DFT results

* Ba2TiSnO6 [P4/mmm], ε_[001] = +3%, uniaxial: GGA-PBE mean transverse strain ε_trans -0.719 %